Simulation summary

With r2SCAN meta-GGA, we obtain for NiSi2P3 in Imm2 (-1.5% uniaxial strain along [001]) an electronic DOS in a window of about ±0.2 eV centered on the Fermi energy of 0.237 states/eV per atom, a strain-induced change in total energy of 1.644 meV per atom and a σ (uniaxial, tension positive) of -1.901 GPa.
With WC, we obtain for RhIn in C2/m an electronic DOS in a window of about ±0.2 eV centered on the Fermi energy of 0.554 states/eV per atom and a ⟨vF⟩ of 4.984 10⁵ m/s.